electron-induced dipolar dissociation of gaseous SbOBr<sub>3</sub> into O⁻ and SbBr<sub>3</sub>⁺
functional: B2GP-PLYP-D3(BJ)//ωB97X-D3(BJ)
remark: not checked against measurements
thermochemical threshold energy at 0 K: 10.67 eV

dissociative electron attachment to gas-phase Ga(O)H yielding H⁻ and GaO
functional: CCSD(T)//ωB97X-D3(BJ)
remark: not checked against measurements
thermochemical threshold energy at 0 K: 2.36 eV

gas-phase dissociative electron attachment e⁻ + Sn(acac) → Sn⁻ + acac, acac: acetylacetonato
functional: r2SCAN-D4//ωB97X-D3(BJ)
remark: not checked against measurements
thermochemical threshold energy at 0 K: 2.26 eV

gas-phase dissociative ionization e⁻ + c-C4F8O → C4F7O⁺ (SMILES F[C]1OC(F)(F)C(F)(F)C1(F)F) + F + 2 e⁻, parent molecule: octafluorotetrahydrofuran
functional: r2SCAN-D4//ωB97X-D3(BJ)
thermochemical threshold energy at 0 K: 13.32 eV